Simulation summary

Calculations on HfTiN2Cl2 (P2/c) with hybrid DFT (HSE06) yield a calculated least direct gap of 2.24 eV.

With DFT (r2SCAN), we obtain for Pr8Si4O17N2 (P1) a volume of 14.6 Å³/atom.

With DFT (r2SCAN), we obtain for Tl2HgSnTe4 (I-42m) a formation energy of -0.30 eV/atom.

With DFT (r2SCAN), we obtain for NiCoS4 (P2_1/c) a largest atomic moment of 1.32 μB and a size of the spin polarisation at Fermi level of 100 %.